Calculated properties

formula & symmetry & theory & result \\
\hline
NaWO3 & Pm-3m & r²SCAN & formation energy from the elements -2.30 eV per atom \\
Ru5Si4Zn & No. 123 & r²SCAN & total magnetic moment per atom 0.00 μB per atom \\